When orthorhombic HfTaBC in Cmcm is calculated with r²SCAN, the magnetization M is 0.00 Bohr magnetons per atom.
We ran r2SCAN+rVV10 on Li2MgSiTe4 in C2/m and found that its magnetization M is 0.00 Bohr magnetons per atom.
We ran r²SCAN on cubic LiMnCoGe in F-43m and found that its magnetization M is 0.75 Bohr magnetons per atom.
When BiSc2F3 in P63/mmc is calculated with r2SCAN+rVV10, the magnetization M is 0.00 Bohr magnetons per atom.
We ran r2SCAN+rVV10 on monoclinic Mg3VN2Se2 in Pc and found that its magnetization M is 0.00 Bohr magnetons per atom.
We ran HSE06+D3 on triclinic TiV2S7 in P-1 (remark: the magnetic order is undecided) and found that its magnetization M is 0.10 Bohr magnetons per atom.
When hexagonal LuY3Cu4Ge4 in P6_3mc is calculated with r2SCAN+rVV10, the magnetization M is 0.00 Bohr magnetons per atom.
We ran r2SCAN+U+rVV10 on orthorhombic CoMoTeO6 in P2_12_12 and found that its magnetization M is 0.00 Bohr magnetons per atom.